Calculated properties

1. Fe6Co5Pt (space group No. 164), Ni replacing Fe (Ni_Fe) (next to 8 Co and 6 Fe), 1 in 18: DFT-PBEsol substitutional energy 0.16 eV
2. Sc2CoSi2 (space group No. 12), Bi replacing Si (Bi_Si) (next to 1 Co, 7 Sc and 1 Si), 12.5% Bi: DFT-r2SCAN DOS within ~0.4 eV of E_F 0.621 states/eV per atom
3. Mn2CoGe (space group No. 216), Ga replacing Co (Ga_Co), 1 in 8: PBEsol+DMFT largest local d moment surviving at long times in the paramagnet 3.155 Bohr magnetons, largest unscreened (instantaneous) d-shell local moment 3.393 Bohr magnetons
4. CdHgSTe (space group No. 24), neutral Hg antisite on the S site (Hg_S), 32-atom cell: DFT-r2SCAN average outward relaxation of the first-neighbor shell around the defect 0.155 Å, maximum host-atom displacement 0.695 Å